Calculated properties

With harmonic transition-state theory on RPBE//rev-vdW-DF2, we obtain for CH<sub>2</sub>CCHC* → CH<sub>2</sub>C* + CHC* over the Si-terminated (011) facet of PtSi (b < a < c) a log10 of the forward rate constant in s⁻¹ (200 °C) of -2.5, a log10 of the forward rate constant in s⁻¹ (300 °C) of 0.6 and a log10 of the forward rate constant in s⁻¹ (400 °C) of 2.7.
Calculations on the aqueous conversion of [Ce(C2H3O2)(OH)(H2O)5]⁺ (distorted dodecahedral, doublet, ligand bound by 2 carboxyl O) to [Ce(C2H3O2)(OH)(H2O)3]⁺ (pentagonal pyramidal, doublet, ligand bound by 2 carboxyl O) (balanced by liquid water; ligand, in any protonation state: acetate) with r²SCAN-D4/SMD//B3LYP-D4 with no outer waters (remark: not checked against measurements; Ce's f orbital was held fixed, which can move it by several kJ/mol) yield a standard Gibbs energy change at 25 °C of 2.1 kJ/mol.
Calculations on the gas-phase dissociative ionization e⁻ + MoCp(CO)2(NO) → MoCp(CO)2⁺ + NO + 2 e⁻ with ωB97M-V//ωB97X-D3(BJ) (remark: not checked against measurements; far from the other functionals; a ground state's spin is unsure) yield a thermochemical threshold energy at 0 K of 9.87 eV.
With RPBE ΔSCF on r²SCAN+rVV10 geometries, we obtain for a C atom (bonded to 3 H and C) of intact adsorbed Si(nPr)Cl3 on bare TiN(100) (coverage 0.86 per nm²) (remark: its lab check passed, but had no case like this; at best metastable, as a reacted form is lower; a bond of the surface opens; the hole is probably overscreened in this small cell) a core-level C 1s binding energy (from the Fermi level, calibrated to one measured line) of 285.94 eV.
With PBEsol on HSE06 geometries, we obtain for aluminum incorporated on the titanium sublattice in anatase O<sub>2</sub>Ti (space group I4<sub>1</sub>/amd, tetragonal) (charge +1, spin 1, about Cs symmetry, nucleus: Al with 6 O at 1.87 to 2.06 Å, part of the defect, 1.98 Å from the atom with the most spin) (remark: a lower, rearranged state exists; the isotropic part lacks core polarization) an isotropic ²⁷Al hyperfine coupling a of -14.8 MHz and an axial ²⁷Al hyperfine coupling b (A∥ = a + 2b) of -0.28 MHz.
With rev-vdW-DF2, we obtain for Cl adlayer on the Pt(111) surface (periodic surface cell of 1.29 square nanometres) a work function (0.8 per nm²) of 5.82 eV, a mean Bader charge per adsorbate (0.8 per nm²) of -0.27 e, a work function (3.1 per nm²) of 5.66 eV, a mean Bader charge per adsorbate (3.1 per nm²) of -0.29 e, a work function (4.7 per nm²) of 5.95 eV and a mean Bader charge per adsorbate (4.7 per nm²) of -0.29 e.
With scalar-relativistic MP2, we obtain for an isolated pair of neutral Li and Br atoms (lowest electronic state found, classical scattering by the repulsive part of the potential, by centre-of-mass energy) (remark: not checked against measurements; less sure, as one determinant describes the pair poorly) a momentum-transfer cross section (at 3000 eV) of 0.138 Å².
With rev-vdW-DF2//r²SCAN+rVV10, we obtain for the etch step (*Ge)3GeH + HCl(g) → (*Ge)3GeCl + H2(g) (HCl replacing H) on Ge(111), with one H on each top Ge atom (1.25 nm² cell) (remark: not checked against measurements) an adsorption energy before reaction (negative if bound) of -0.15 eV, a reaction energy (from the separated reactants to the separated products) of -0.78 eV, a reaction energy (from the separated reactants to the adsorbed products, before desorption) of -0.82 eV and a desorption energy of the gaseous product of 0.04 eV.
Calculations on a short-circuited Mo(110)/Hf<sub>0.5</sub>Zr<sub>0.5</sub>O<sub>2</sub>(001)/Mo(110) capacitor with a polar Pca2_1 film (8 cation planes thick, ordered alloy, bcc Mo strained to fit the film, abrupt single-domain model, polarization counted from cubic fluorite, with 1/2 O removed for each outermost cation at its top interface, polarized toward the top interface) with PBEsol on r²SCAN+rVV10 geometries (remark: not checked against measurements; includes any change in the interface's reconstruction) yield an energy change from the stoichiometric interface (relative to O2 at 0 K, uncorrected) of 4.48 eV per O removed.
With CCSD(T)//ωB97X-D3(BJ), we obtain for the reaction SiCl(OH)<sub>3</sub>(g) + e⁻ → SiCl(OH)<sub>2</sub>⁺(g) + OH⁻(g) + e⁻ (remark: not checked against measurements) a thermochemical threshold energy at 0 K of 11.16 eV.
With r²SCAN-D4/SMD//B3LYP-D4, we obtain for the Si–O cleavage reaction Si(CH<sub>3</sub>)<sub>3</sub>–OSiH<sub>3</sub> + HF + H<sub>3</sub>PO<sub>4</sub> in water (cluster model of low-k OSG) (3 extra explicit H2O, [preassociated etchant] = 1 M, direct route, no adduct) (remark: this method missed its lab check; the change with temperature is unreliable) a log10 of the Eyring rate per bond in s⁻¹ (80 °C, 1 mol/L of preassociated etchant) of -2.7 and a log10 of the Eyring rate per bond in s⁻¹ (160 °C, 1 mol/L of preassociated etchant) of -1.7.
Calculations on water attack on cluster-modeled TiO<sub>2</sub> (Ti(OH)<sub>2</sub>F-OTi(OH)<sub>3</sub>) with Ti-O bond rupture in aqueous solution (3 extra explicit H2O, pure water, hydrolysis reaction) with r²SCAN-D4/SMD//B3LYP-D4 (remark: this method missed its lab check; includes the metal's uptake of water; the metal may hold too few waters; forms with a further bridge, which can be much lower, were left out) yield a Gibbs energy of the reactant complex relative to the separated reactants (25 °C) of -12.3 kJ/mol, a Gibbs energy of the transition state relative to the separated reactants (Ti-O breaks, 25 °C) of 30.2 kJ/mol and a Gibbs energy of the product complex relative to the separated reactants (25 °C) of 20.6 kJ/mol.